Computed values

With DFT (r2SCAN), we obtain for interstitial O next to Si-site Hf in beta-Si<sub>3</sub>N<sub>4</sub> (net spin 1 μB at charge -1 and 0 μB at charge -2, in a metastable form at charge -1) (remark: one charge is never the lowest (negative U); such values missed their lab check) an effective vibrational energy ħΩ of the charge -1 state along the -1/-2 configuration coordinate of 49 meV, a lattice relaxation energy in charge state -2, starting from the relaxed structure of charge state -1 of 0.88 eV, a dimensionless Huang–Rhys coupling constant S for the defect relaxing in charge state -2 from its charge -1 geometry of 14, an effective vibrational energy ħΩ of the charge -2 state along the -1/-2 configuration coordinate of 55 meV and a free-to-bound emission linewidth at 0 K (electron capture in charge state -1) of 0.60 eV.
Calculations on Zr-site Au in monoclinic ZrO<sub>2</sub> (net spin 1 μB at charge +2 and 0 μB at charge +1, in a metastable form at charge +1) with DD-r²SCAN (remark: such values missed their lab check) yield an effective vibrational energy ħΩ of the charge +2 state along the +2/+1 configuration coordinate of 35 meV, a lattice relaxation energy in charge state +1, starting from the relaxed structure of charge state +2 of 1.25 eV, a dimensionless Huang–Rhys coupling constant S for the defect relaxing in charge state +1 from its charge +2 geometry of 29, an effective vibrational energy ħΩ of the charge +1 state along the +2/+1 configuration coordinate of 38 meV and a free-to-bound emission linewidth at 0 K (electron capture in charge state +2) of 0.57 eV.
With HISS, we obtain for Ti-site Cu in rutile (TiO<sub>2</sub>) (net spin 5 μB at charge +2 and 4 μB at charge +1, in a metastable form at charge +1) (remark: the same atoms are lower as another defect; depends on the cell's size; such values missed their lab check) an effective vibrational energy ħΩ of the charge +2 state along the +2/+1 configuration coordinate of 34 meV, a lattice relaxation energy in charge state +1, starting from the relaxed structure of charge state +2 of 1.25 eV, a dimensionless Huang–Rhys coupling constant S for the defect relaxing in charge state +1 from its charge +2 geometry of 30, an effective vibrational energy ħΩ of the charge +1 state along the +2/+1 configuration coordinate of 36 meV and a free-to-bound emission linewidth at 0 K (electron capture in charge state +2) of 0.51 eV.
Calculations on Ca on Ga's site next to Cd on Ga's site in wurtzite GaN [P63mc] (net spin 1 μB at charge +1 and 0 μB at charge 0) with hybrid DFT (HSE06) (remark: the spin is unsure; may be a broken-symmetry spin state; such values missed their lab check) yield an effective vibrational energy ħΩ of the charge +1 state along the +1/0 configuration coordinate of 29 meV, a lattice relaxation energy in charge state 0, starting from the relaxed structure of charge state +1 of 0.35 eV, a dimensionless Huang–Rhys coupling constant S for the defect relaxing in charge state 0 from its charge +1 geometry of 7.5, an effective vibrational energy ħΩ of the charge 0 state along the +1/0 configuration coordinate of 34 meV and a free-to-bound emission linewidth at 0 K (electron capture in charge state +1) of 0.34 eV.